First-principles data

unsupported 6-cation-layer Hf0.5Zr0.5O2 (001) slab cleaved from the monoclinic P21/c phase, Hf and Zr planes in alternation, 2×1 cell, bare slab, 2 Sc substituted for Hf and 1 O vacancy per 53 Å² cell, dopants in the surface cation layer of the pre-doping lower-vacuum-level face
functional: r²SCAN+rVV10
remark: not checked against measurements
energy of solution of Sc from cubic bixbyite Sc2O3, releasing monoclinic HfO2: -0.174 eV per Sc
doping-induced shift in the vacuum-level offset (high-E_vac side minus low-E_vac side, as assigned before doping): 0.23 eV